When a C atom (bonded to 3 H and Al; C-Al 1.99 Å) of intact adsorbed AlMe2Cl on hydroxylated monoclinic ZrO₂(1̄11) surface (4.5 bridging OH/nm²) (at a coverage of 0.75/nm²) is calculated with r2SCAN on r2SCAN+rVV10 geometries (remark: partly dissociated, with a bond stretched by over 18%; a bond of the surface opens), the C Bader charge (ground state) is -0.65 e, the C Bader charge (core-hole state, incl. hole charge) is -1.33 e and the change in adsorbate Bader electron population from the ground state to the core-hole state (overestimates electron transfer) is 0.14.

When a C atom (bonded to 3 H and Si; one of 3 alike) of intact adsorbed SiMe3F on bare Mo(110) (coverage 0.89 per nm²) is calculated with r2SCAN on r2SCAN+rVV10 geometries (remark: at best metastable, as a reacted form is lower; the hole is probably overscreened in this small cell), the C Bader charge (core-hole state, incl. hole charge) is -1.47 e and the change in adsorbate Bader electron population from the ground state to the core-hole state (overestimates electron transfer) is 0.30.